Simulation summary

When tetragonal Mn$_{4}$Ni$_{4}$PdPt (P4/m, #83) is calculated with PBEsol+DMFT, the maximum long-time d-shell magnetic moment in the paramagnetic phase is 3.598 Bohr magnetons and the largest instantaneous d-shell moment m$_{inst}$ is 3.746 Bohr magnetons.
When cubic CsFeO$_{2}$ (Fd$\bar{3}$m, #227) is calculated with PBEsol+DMFT (remark: not the ground state), the maximum long-time d-shell magnetic moment in the paramagnetic phase is 4.618 Bohr magnetons and the largest instantaneous d-shell moment m$_{inst}$ is 4.652 Bohr magnetons.
When orthorhombic B$_{4}$Ti (Immm, #71) is calculated with PBEsol+DMFT, the maximum long-time d-shell magnetic moment in the paramagnetic phase is 0.088 Bohr magnetons, the largest instantaneous d-shell moment m$_{inst}$ is 1.541 Bohr magnetons and the quasiparticle mass enhancement is 1.081.
When tetragonal FeIn$_{5}$ (I4/mcm, #140) is calculated with PBEsol+DMFT, the maximum long-time d-shell magnetic moment in the paramagnetic phase is 1.844 Bohr magnetons, the largest instantaneous d-shell moment m$_{inst}$ is 2.337 Bohr magnetons and the quasiparticle mass enhancement is 3.332.
When tetragonal Cu$_{9}$Mn$_{2}$Sb (P4/mmm, #123) is calculated with PBEsol+DMFT, the maximum long-time d-shell magnetic moment in the paramagnetic phase is 3.589 Bohr magnetons and the largest instantaneous d-shell moment m$_{inst}$ is 3.706 Bohr magnetons.
We ran PBEsol+DMFT on tetragonal FeIn$_{5}$Ru$_{4}$ (P4/mmm, #123) (pressurized to 5 GPa) and found that its maximum long-time d-shell magnetic moment in the paramagnetic phase is 1.955 Bohr magnetons, its largest instantaneous d-shell moment m$_{inst}$ is 2.373 Bohr magnetons and its quasiparticle mass enhancement is 2.588.
When orthorhombic NiP$_{3}$Si$_{2}$ (Imm2, #44) (ε = +3% along [001], all other strain components zero) is calculated with PBEsol+DMFT, the maximum long-time d-shell magnetic moment in the paramagnetic phase is 0.089 Bohr magnetons, the largest instantaneous d-shell moment m$_{inst}$ is 0.986 Bohr magnetons and the quasiparticle mass enhancement is 1.294.
When orthorhombic NiSiV (Pnma, #62) (-2.4% uniaxial strain parallel to [001]) is calculated with PBEsol+DMFT, the maximum long-time d-shell magnetic moment in the paramagnetic phase is 0.378 Bohr magnetons, the largest instantaneous d-shell moment m$_{inst}$ is 1.933 Bohr magnetons and the quasiparticle mass enhancement is 1.375.
When Ti4MoSi3 (Cmmm) (at 2 GPa) is calculated with PBEsol+DMFT, the maximum long-time d-shell magnetic moment in the paramagnetic phase is 0.167 Bohr magnetons, the largest instantaneous d-shell moment m$_{inst}$ is 1.681 Bohr magnetons and the quasiparticle mass enhancement is 1.175.
We ran PBEsol+DMFT on orthorhombic MoTaTe$_{4}$ (Amm2, #38) and found that its maximum long-time d-shell magnetic moment in the paramagnetic phase is 0.279 Bohr magnetons, its largest instantaneous d-shell moment m$_{inst}$ is 1.817 Bohr magnetons and its quasiparticle mass enhancement is 1.138.
We ran PBEsol+DMFT on cubic perovskite thallium manganese fluoride (-1% uniaxial strain parallel to [001]) and found that its maximum long-time d-shell magnetic moment in the paramagnetic phase is 4.902 Bohr magnetons and its largest instantaneous d-shell moment m$_{inst}$ is 4.912 Bohr magnetons.
We ran PBEsol+DMFT on orthorhombic FeGePb (Ima2, #46) and found that its maximum long-time d-shell magnetic moment in the paramagnetic phase is 1.365 Bohr magnetons, its largest instantaneous d-shell moment m$_{inst}$ is 2.111 Bohr magnetons and its quasiparticle mass enhancement is 3.558.
When MnAl12 (Im-3) (-0.75% uniaxial strain along [111]) is calculated with PBEsol+DMFT, the maximum long-time d-shell magnetic moment in the paramagnetic phase is 0.213 Bohr magnetons, the largest instantaneous d-shell moment m$_{inst}$ is 1.944 Bohr magnetons and the quasiparticle mass enhancement is 1.085.
We ran PBEsol+DMFT on tetragonal Cu$_{4}$Nb$_{3}$ (I4/mmm, #139) and found that its maximum long-time d-shell magnetic moment in the paramagnetic phase is 0.179 Bohr magnetons, its largest instantaneous d-shell moment m$_{inst}$ is 1.796 Bohr magnetons and its quasiparticle mass enhancement is 1.156.
When tetragonal GaNi$_{4}$SbSn$_{2}$ (I4/mmm, #139) is calculated with PBEsol+DMFT, the maximum long-time d-shell magnetic moment in the paramagnetic phase is 0.086 Bohr magnetons, the largest instantaneous d-shell moment m$_{inst}$ is 0.956 Bohr magnetons and the quasiparticle mass enhancement is 1.231.
We ran PBEsol+DMFT on Fe2Co4Si3Ge (Pmm2) and found that its maximum long-time d-shell magnetic moment in the paramagnetic phase is 1.777 Bohr magnetons and its largest instantaneous d-shell moment m$_{inst}$ is 2.271 Bohr magnetons.